Calculated properties

At the PBEsol level, a neutral Al interstitial in PuAl3 [Pm-3m] (32-atom cell, Pu-rich) (remark: doubtful) shows a formation energy E_f of 1.01 eV.
At the PBEsol level, the neutral strontium vacancy (VSr) in tetragonal SrAg₂S₂ [I4₁/amd, No. 141] (30-atom supercell, referenced to the pure elements) shows a formation energy E_f of 6.34 eV.
According to PBEsol, a neutral Ni vacancy in Ta3Ni [Pm-3n] (32-atom cell, Ni-rich) has a formation energy E_f of 3.79 eV.
According to PBEsol, a neutral nitrogen-on-carbon antisite defect (NC) (next to 5 Hf and 1 Ta) in monoclinic Hf₄TaC₃N₂ [Cm, No. 8] (30-atom supercell, referenced to the pure elements) has a formation energy E_f of -1.53 eV.
At the r2SCAN+SOC level, a neutral Ru-on-W antisite in W2Ru5Ir [I4/mmm] (32-atom cell, from the pure elements) (remark: doubtful: it includes the strain energy of another functional's geometry) shows a formation energy E_f of 1.07 eV.
According to r²SCAN, a neutral Al vacancy in CrAl [P4/nmm] (32-atom cell, Al-rich) has a formation energy E_f of 2.60 eV.
At the LDA level, a neutral nitrogen interstitial (Nᵢ) in orthorhombic Au₃Zn₁₃ [Amm2, No. 38] (32-atom supercell, Zn-rich conditions) (remark: doubtful: it includes the strain energy of another functional's geometry) shows a formation energy E_f of -0.25 eV.
According to PBEsol, a neutral iridium-on-tantalum antisite defect (IrTa) (12-fold site) in cubic Ta₇Ir [Pm3̄, No. 200] (32-atom supercell, Ir-rich conditions) has a formation energy E_f of -2.45 eV.
According to r²SCAN, the neutral aluminum vacancy (VAl) in tetragonal ScAlGe [P4/nmm, No. 129] (24-atom supercell, referenced to the pure elements) has a formation energy E_f of 0.42 eV.
At the optB88-vdW level, the neutral lanthanum vacancy (VLa) in cubic LaPt₄Zn [F4̄3m, No. 216] (24-atom supercell, referenced to the pure elements) (remark: doubtful: it includes the strain energy of another functional's geometry) shows a formation energy E_f of 4.18 eV.
At the PET-MAD-S 1.6+D3(BJ) (machine-learned potential) level, the neutral niobium vacancy (VNb) (site 2 of 4) in monoclinic ordered NbAs₀.₅P₀.₅ [C2, No. 5] (36-atom supercell, referenced to the pure elements) shows a formation energy E_f of 3.40 eV.
At the MS-PBEl level, a neutral germanium-on-antimony antisite defect (GeSb) in rhombohedral Au₂GeSb [R3̄m, No. 166] (28-atom supercell, referenced to the pure elements) (remark: doubtful: it includes the strain energy of another functional's geometry) shows a formation energy E_f of 0.44 eV.
At the PBEsol level, the neutral tantalum vacancy (VTa) in 6H hexagonal perovskite Ba₃SrTa₂O₉ (30-atom supercell, referenced to the pure elements) (remark: doubtful: the cell, or its vacuum, may be too small for this result) shows a formation energy E_f of 16.56 eV.
According to r²SCAN, the neutral copper vacancy (VCu) in monoclinic KH₃Cu₂Se₂O₁₀ [C2/m, No. 12] (36-atom supercell, referenced to the pure elements) (remark: doubtful) has a formation energy E_f of 3.50 eV.
At the PBEsol level, a neutral nitrogen interstitial (Nᵢ) in tetragonal YPdAs [P4/nmm, No. 129] (24-atom supercell, referenced to the pure elements) shows a formation energy E_f of 0.73 eV.
At the rSCAN level, a neutral O vacancy (site 1 of 4) in AsNbO4 [Pc] (24-atom cell, from the pure elements) (remark: doubtful: it includes the strain energy of another functional's geometry) shows a formation energy E_f of 4.26 eV.